Crystal; Case; Theory; Remark; Result
the gas-phase dissociative ionization e⁻ + AlHFCl → AlHF⁺ + Cl + 2 e⁻; -; r2SCAN-D4//ωB97X-D3(BJ); not checked against measurements; thermochemical threshold energy at 0 K 12.92 eV
an isolated pair of neutral F and Re atoms; lowest electronic state found, relative to the separate atoms; scalar-relativistic LDA; not checked against measurements; "interaction energy (0.5 Å apart) 978.9 eV; interaction energy (0.6 Å apart) 527.5 eV; interaction energy (0.7 Å apart) 289.1 eV"